Calculated properties

Within r2SCAN+rVV10, a hexagonal ZnS(10-10) [4H polytype]/tetragonal SrS2(100) junction is found to have an ideal work of separation of 0.718 J/m2, a minimum atom–atom distance between film and substrate of 2.29 Å and an interface dipole of 0.534 eV.
Within r2SCAN+rVV10, a Mn5Si3-type Ti5Si3(10-10)/tetragonal BaO2(001) junction (remark: this method failed a lab check: work of separation) is found to have an ideal work of separation of 6.78 J/m2.
Within r2SCAN+rVV10, Cmcm FeAl6(100) on Pna21 LiB3O5(100) is found to have a minimum atom–atom distance between film and substrate of 1.82 Å and an interface dipole of 1.40 eV.
In the lab, Ag on TiO2 shows a Schottky barrier for electrons of 0.9 eV (film, approximate, after annealing in air at 250 C, I-V). Ag(001) on TiO2(101) (rutile structure) was studied in r2SCAN+rVV10 with HSE06 band edges, where its electron barrier height equals 0.410 eV.
Within r2SCAN+rVV10 with HSE06 band edges, a film of monoclinic TaTe2(20-1) on monoclinic LaNbO4(22-1) (remark: this method failed a lab check: a barrier's change between two metals on one substrate) is found to have an electron barrier height of 2.54 eV and a hole barrier height of 2.72 eV.
Within r2SCAN+rVV10, I-43d Cu15Si4(110) on R-3c GaF3(10-14) (remark: this method failed a lab check: work of separation) is found to have an ideal work of separation of 1.07 J/m2.
Within r2SCAN+rVV10, a hexagonal Mg(10-10)/cubic NbC(100) junction is found to have an ideal work of separation of 1.65 J/m2, a minimum atom–atom distance between film and substrate of 2.18 Å and a work function of Mg minus that of NbC of -0.111 eV.
Within r2SCAN+rVV10 with HSE06 band edges, monoclinic LaNbO4(110)/trigonal CaMg2As2(10-11) is found to have a VBO (LaNbO4 relative to CaMg2As2) of -3.18 eV and a CBO (LaNbO4 relative to CaMg2As2) of 0.239 eV.
a sulvanite-type Cu3VSe4(110)/cubic La2Hf2O7(110) junction was studied in r2SCAN+rVV10, where its ideal work of separation equals 0.692 J/m2, its minimum atom–atom distance between film and substrate equals 1.88 Å and its interface dipole equals 1.96 eV.
Within r2SCAN+rVV10 with HSE06 band edges, tetragonal LaOF(001)/half-Heusler DyNiSb(100) (remark: 4f levels left out) is found to have a VBO (LaOF relative to DyNiSb) of -4.10 eV and a CBO (LaOF relative to DyNiSb) of 1.86 eV.
Within r2SCAN, TaNi (R-3m) is found to have a mean atomic volume of 14 A^3/atom.
hexagonal Lu5Ge3 (#193) was studied in r2SCAN, where its W_adh with a sapphire (0001) substrate from r²SCAN equals 2.32 J/m2 and its W_adh/(2γ_film) on a sapphire(0001) substrate calculated with r²SCAN equals 0.85.
Within r2SCAN+rVV10, a rhombohedral RbTmS2(0001)/trigonal La2O3(0001) junction is found to have an ideal work of separation of 0.202 J/m2, a minimum atom–atom distance between film and substrate of 3.54 Å and an interface dipole of -0.359 eV.
Fm-3m Pt(100) on R-3m NaHoS2(10-14) was studied in r2SCAN+rVV10, where its minimum atom–atom distance between film and substrate equals 2.34 Å and its interface dipole equals 1.86 eV.
Within r2SCAN, Lu5Ga3 (P63/mcm) (no spin) is found to have a mean atomic volume of 24 A^3/atom.
Within r2SCAN+rVV10 with HSE06 band edges, orthorhombic ScAlN2(110) [wurtzite (10-10)]/quartz-type AlAsO4(01-12) is found to have a VBO (ScAlN2 relative to AlAsO4) of 3.56 eV and a CBO (ScAlN2 relative to AlAsO4) of 1.53 eV.
Within r2SCAN+rVV10, F-43m GaAs(100) on P21/m HfSe3(001) is found to have an ideal work of separation of 0.331 J/m2, a minimum atom–atom distance between film and substrate of 2.54 Å and an interface dipole of -0.529 eV.
Within r2SCAN+rVV10, a face-centered cubic Pt(100)/B2 TbZn(100) junction, coincidence cell 2 is found to have an ideal work of separation of 5.16 J/m2, a minimum atom–atom distance between film and substrate of 2.54 Å and a work function of Pt minus that of TbZn of 2.66 eV.
Within r2SCAN+rVV10 with HSE06 band edges, a film of cubic HfB12(110) on monoclinic ScTaO4(110) (remark: this method failed a lab check: a barrier's change between two metals on one substrate) is found to have an electron barrier height of 1.58 eV and a hole barrier height of 4.21 eV.
Within r2SCAN+rVV10, an orthorhombic PdSi(101)/monoclinic Ni3Sn4(100) junction, coincidence cell 3 is found to have a minimum atom–atom distance between film and substrate of 2.17 Å.
rhombohedral KTbS2(0001)/rhombohedral BaSiF6(11-20) was studied in r2SCAN+rVV10 with HSE06 band edges (remark: 4f levels left out), where its VBO (KTbS2 relative to BaSiF6) equals 7.75 eV and its CBO (KTbS2 relative to BaSiF6) equals 0.573 eV.
Within r2SCAN+rVV10, a vertical BiClTe/MoSe2 heterostructure of monolayers is found to have an E_bind of 13.8 meV/Å^2, an interface spacing of 3.66 Å and an interface dipole of -0.0159 eV.
Within r2SCAN+rVV10 with HSE06 band edges, cubic Cu3TaS4(100)/tetragonal LiOH(001) is found to have a VBO (Cu3TaS4 relative to LiOH) of 2.13 eV and a CBO (Cu3TaS4 relative to LiOH) of -1.21 eV.
Within r2SCAN, an AlSi/a-Al2O3 gate stack (remark: a learned potential made the glass) is found to have a work function of the separated electrode of 4.23 eV and an unrelaxed interfacial separation energy per unit area of 2.04 J/m2.
Within HSE06, monoclinic SnSbTe3 (#11) is found to have a calculated electronic band gap of 0.0 eV.
a vertical ZrS3/phosphorene heterostructure of monolayers was studied in r2SCAN+rVV10 with HSE06 band edges (remark: this method failed a lab check: barrier for holes), where its VBO (phosphorene relative to ZrS3) equals 1.25 eV.
a film of CsCl-type TbMg(110) on rhombohedral La4Ti3O12(10-14), coincidence cell 4 was studied in r2SCAN+rVV10 with HSE06 band edges (remark: this method failed a lab check: a barrier's change between two metals on one substrate; 4f levels left out), where its electron barrier height equals 0.396 eV and its hole barrier height equals 4.10 eV.
Within r2SCAN, IrGe in contact with SiGe(100) is found to have an interfacial energy γ of 0.749 J/m2.
a hexagonal MoP(10-11)/α-Li2O(111) junction, coincidence cell 2 was studied in r2SCAN+rVV10 (remark: this method failed a lab check: work of separation), where its ideal work of separation equals 0.805 J/m2.
the interface of β-In0.5Al1.5O3 with β-AlGaO3, pseudomorphic on β-Ga2O3(−201) was studied in a dielectric-dependent hybrid + SOC, where its CBO (β-AlGaO3 relative to β-In0.5Al1.5O3) equals -0.182 eV, its calculated bandgap of β-In0.5Al1.5O3 equals 6.11 eV and its calculated bandgap of β-AlGaO3 equals 6.05 eV.
ZrNBr on GeS was studied in r2SCAN+rVV10 with HSE06 band edges, where its CBO (ZrNBr relative to GeS) equals -1.34 eV.
Within r2SCAN+rVV10 with HSE06 band edges, a vertical MoSi2N4/WTe2 heterostructure of monolayers is found to have a CBO (MoSi2N4 relative to WTe2) of -0.0557 eV.